Q: What does r2SCAN give for RhTiGe (P-62m, #189)?
A: The colour CIELAB (L*) is 77, the colour CIELAB (a*) is 1, the colour CIELAB (b*) is -4 and the colour CIELAB (C*) is 4.

Q: What does r2SCAN give for SrCaNi2In4 (Amm2)?
A: The colour CIELAB (L*) is 76, the colour CIELAB (a*) is 0.00, the colour CIELAB (b*) is -2 and the colour CIELAB (C*) is 3.